Calculated properties

Formula & Space group & System & Theory & Remark & Formation energy [eV] \\
\hline
AgIn$_{3}$Sb$_{2}$Te$_{2}$ & P-4m2 & neutral In$_{Te}$ center, pure-element reservoirs, 32-atom supercell & GGA-PBEsol & - & 1.68 \\
HfO$_{8}$SnZn$_{4}$ & P2/m & neutral O$_{i}$ center, pure-element reservoirs, 28-atom supercell & LDA & doubtful: it includes the strain energy of another functional's geometry & 0.64 \\
MgN$_{8}$Sc$_{6}$Sn & P-42m & neutral V$_{N}$ center (next to 1 Mg and 3 Sc), pure-element reservoirs, 32-atom supercell & HSE06 & - & 3.95 \\
In$_{6}$N$_{2}$P$_{3}$Sb & Pm & neutral V$_{N}$ center (site 2 of 2), pure-element reservoirs, 24-atom supercell & r²SCAN & - & 0.84 \\
LaRh2CoGa4 & R-3m & neutral Rh interstitial, 32-atom cell, from the pure elements & r2SCAN+SOC & doubtful: it includes the strain energy of another functional's geometry & 0.46 \\
PdScY & P31m & neutral V$_{Sc}$ center, pure-element reservoirs, 27-atom supercell & r2SCAN+D3(BJ)-ATM & - & 1.75 \\
Bi$_{3}$SSbTe$_{5}$ & Cm & neutral V$_{Bi}$ center (site 2 of 3), pure-element reservoirs, 30-atom supercell & r2SCAN+D3(BJ) & - & 2.57 \\
epsilon-CFe$_{3}$ & - & neutral V$_{C}$ center, in the carbon-rich limit, using a cell of 24 atoms & GGA-PBEsol & - & 0.73 \\
Ba$_{2}$HO$_{6}$Os & Cm & neutral V$_{O}$ center (site 5 of 5), pure-element reservoirs, 30-atom supercell & r2SCAN+rVV10 & not the ground state & 2.36 \\
AlFe$_{2}$Ge & Pm-3m & neutral He$_{i}$ center, pure-element reservoirs, 32-atom supercell & r2SCAN+rVV10 & doubtful: it includes the strain energy of another functional's geometry & 4.60 \\
Al$_{2}$GaIn$_{3}$P$_{6}$ & Cm & neutral P$_{Al}$ center (site 2 of 2), pure-element reservoirs, 36-atom supercell & r²SCAN & - & 3.38 \\
AlFe$_{4}$Si$_{3}$ & P4/mmm & neutral V$_{Al}$ center, pure-element reservoirs, 32-atom supercell & r²SCAN & - & 3.04 \\
AgCa$_{3}$Pd$_{2}$ & P4/mmm & neutral V$_{Ca}$ center (13-fold site), pure-element reservoirs, 24-atom supercell & GGA-PBEsol & - & 2.12 \\
Au$_{2}$Ca$_{3}$Zn$_{9}$ & C2/m & neutral Au$_{Ca}$ center (next to 2 Au and 14 Zn), pure-element reservoirs, 28-atom supercell & HSE06 & doubtful: it includes the strain energy of another functional's geometry & 1.37 \\
HfNi$_{8}$Y$_{3}$ & R3m & neutral V$_{Y}$ center (next to 12 Ni and 4 Y), pure-element reservoirs, 36-atom supercell & HSE06 & doubtful: it includes the strain energy of another functional's geometry & -0.97 \\
Ni$_{4}$PdTi & F-43m & neutral C$_{i}$ center, pure-element reservoirs, 24-atom supercell & r²SCAN & - & 1.67 \\
CoNi7 & Fm-3m & neutral Ni vacancy (next to 12 Ni), 32-atom cell, Ni-rich & SevenNet-0 (machine-learned potential) & - & 1.30 \\
Hf$_{2}$InZn$_{3}$ & Fmmm & neutral V$_{Hf}$ center (next to 2 Hf, 4 In and 8 Zn), pure-element reservoirs, 36-atom supercell & PET-OMAD-S (machine-learned potential) & - & 1.61 \\
Ba2Cd2As3 & C2/m & neutral As vacancy (3-fold site), 42-atom cell, from the pure elements & r²SCAN & doubtful & 2.45 \\
Al$_{3}$Ge$_{2}$Hf$_{3}$Pt & P31m & neutral Pt$_{Hf}$ center, pure-element reservoirs, 27-atom supercell & HSE06 & doubtful: it includes the strain energy of another functional's geometry & 0.51 \\
HfNi6Si4 & P-6m2 & neutral Ni-on-Si antisite (9-fold site), 33-atom cell, from the pure elements & r²SCAN & - & 3.02 \\
Ca$_{3}$InN$_{3}$ & P6$_{3}$/m & neutral V$_{Ca}$ center, pure-element reservoirs, 28-atom supercell & r²SCAN & - & 4.64 \\
In2Al3Sb5 & I-4m2 & neutral Al vacancy (site 2 of 2), 30-atom cell, from the pure elements & r²SCAN & - & 2.97 \\
Ta2O5 & Cmmm & neutral O vacancy (site 2 of 3), 28-atom cell, Ta-rich & GGA-PBEsol & - & 1.91 \\
As$_{3}$Cu$_{4}$GeSr$_{2}$ & P-4m2 & neutral V$_{As}$ center (5-fold site), pure-element reservoirs, 30-atom supercell & MACE-MPA-0 (machine-learned potential) & - & 2.50 \\
InRhZnZr & F-43m & neutral Zn$_{In}$ center, pure-element reservoirs, 32-atom supercell & LDA & - & 0.37 \\
Hg$_{4}$SSe$_{2}$Te & I-42m & neutral V$_{S}$ center, pure-element reservoirs, 32-atom supercell & PET-MAD-S 1.6 (machine-learned potential) & - & 1.94 \\
O$_{5}$Sr$_{2}$Ti$_{2}$ & P4/mmm & neutral V$_{O}$ center (site 1 of 2), pure-element reservoirs, 36-atom supercell & r2SCAN+rVV10 & - & 5.63 \\
La$_{4}$Mg$_{3}$Zn & P4/mmm & neutral V$_{La}$ center (8-fold site), pure-element reservoirs, 32-atom supercell & r2SCAN+D3(BJ)+SOC & doubtful: it includes the strain energy of another functional's geometry & 1.98 \\
Cr$_{7}$W & R-3m & neutral V$_{Cr}$ center (next to 7 Cr and 1 W), in the chromium-rich limit, using a cell of 32 atoms & r²SCAN & doubtful: the cells may be in different spin or electronic states, so their differences needn't come from the stated change & 2.98 \\
K$_{4}$N$_{6}$O$_{12}$Ru & R-3 & neutral V$_{K}$ center (site 1 of 2), pure-element reservoirs, 46-atom supercell & MACE-MPA-0 (machine-learned potential) & - & 3.07 \\
BC$_{4}$KN$_{4}$ & I4$_{1}$/a & neutral V$_{C}$ center, pure-element reservoirs, 40-atom supercell & GGA-PBEsol & - & 2.67 \\